Computed values

- α-CdSO4 [Pmn21]: GGA-PBEsol lowest optical phonon frequency at Γ (imaginary shown as negative) 62.97 cm^-1, average electronic part of the relative permittivity 3.169, direction-averaged n(0) 1.780
- ordered Mg₀.₅Zn₀.₅Se₀.₇₅Te₀.₂₅ [C2]: vdW-DF-C09 (remark: doubtful: it includes the strain energy of another functional's geometry) ΔHf -0.83 eV atom⁻¹
- MgZnGa2Al2O8 [Imm2]: HSE06 hybrid DFT computed minimum direct energy gap 5.476 eV, median photon energy hν for optical transitions 13.57 eV
- Al₂RuTi [F4̄3m], under biaxial strain of +2.25% in the (111) plane, other dimensions fixed: GGA-PBEsol (remark: doubtful: the gap is so narrow that the bands may be inverted) electron effective mass 0.37 m_0